CaNb2O6(010) (Pbcn)/CaWO4(001) (I4_1/a) interface by r2SCAN+rVV10 with HSE06 band edges → valence-band offset (CaNb2O6 minus CaWO4) -0.0795 eV, conduction-band offset (CaNb2O6 minus CaWO4) -0.376 eV
LaGaO3(100) (Pnma)/CdTe(110) (F-43m) interface by r2SCAN+rVV10 with HSE06 band edges → valence-band offset (LaGaO3 minus CdTe) -2.42 eV, conduction-band offset (LaGaO3 minus CdTe) 1.79 eV
Pm-3m TbHg(100) on I-4 ZnGa2S4(100) by r2SCAN+rVV10 (remark: this method failed a lab check: work of separation) → separation work 2.76 J m⁻²
ZrTe5(010) (Cmcm)/TiSi2(001) (Fddd) junction, fit 2 by r2SCAN+rVV10 → separation work 0.928 J m⁻², shortest nearest-neighbor distance across the interface 2.56 Å, work function difference (ZrTe5 minus TiSi2) 1.13 eV